CHGNet 0.3.0+D3(BJ) (machine-learned potential) predicts that stannite Cu2ZnGeSe4 (I-42m) (+3.6% shear strain between [001] and [100]) has a lowest zone-center optical phonon frequency (negative if imaginary) of 25.52 1/cm.